DFT results

| Crystal | System | Functional | Remark | Overall reaction energy, normalized per atom removed [eV] |
|---|---|---|---|---|
| fluorinated m-ZrO2(-111) with 18.0 F/nm² | reaction Zr* + 4 F* + 2 Htfac(g) → Zr vacancy + ZrF2(tfac)2(g) + 2 HF(g) (tfac = trifluoroacetylacetonate) at a top Zr atom (originally bonded to 6 F; already out on the surface, 6.4 Å from its lattice site), in a rebuilt form of the surface, 1.33 nm² cell | rev-vdW-DF2//r²SCAN+rVV10 | r2SCAN+rVV10 missed its lab check on which materials etch; the surface has many rebuilt forms, and lower ones may exist; the surface is metastable, as it has a lower form | 1.81 |